PET-OMAD-S (machine-learned potential) gives Cd2Mg2SeTe3 (R3m) a lowest optical phonon at the zone centre (negative if imaginary) of 24.89 cm⁻¹.
PBEsol predicts that RbK4CuO2S (P4/mmm) has a lowest optical phonon at the zone centre (negative if imaginary) of 50.70 cm⁻¹.
r2SCAN gives HfAu (P4/nmm) a lowest optical phonon at the zone centre (negative if imaginary) of 94.30 cm⁻¹.
r2SCAN gives Cs4Au2SbAs (Amm2) a lowest optical phonon at the zone centre (negative if imaginary) of 28.03 cm⁻¹, a mean electronic relative permittivity of 6.348 and a long-wavelength refractive index (mean over directions) of 2.520.
HSE06 predicts that LaScS2 (R-3m) (on the lattice of LaYS2) has a lowest optical phonon at the zone centre (negative if imaginary) of 42.65 cm⁻¹.
SevenNet-l3i5 (machine-learned potential) predicts that Rb2TeF4Br2 (I4/mmm) has a lowest optical phonon at the zone centre (negative if imaginary) of 28.24 cm⁻¹.
SevenNet-l3i5 (machine-learned potential) predicts that Mo2Si (I4/mcm) has a lowest optical phonon at the zone centre (negative if imaginary) of 132.0 cm⁻¹.
r2SCAN gives Sc2InAl2N5 (R-3m) (-3.6% biaxial strain in the (0001) plane) a lowest optical phonon at the zone centre (negative if imaginary) of 108.6 cm⁻¹, a mean lattice thermal conductivity at 300 K of 21.61 W/(m K), a lattice thermal conductivity across the c axis at 300 K of 26.82 W/(m K), a lattice thermal conductivity along the c axis at 300 K of 11.21 W/(m K) and a mean lattice thermal conductivity at 300 K with a single isotope of each element of 21.64 W/(m K).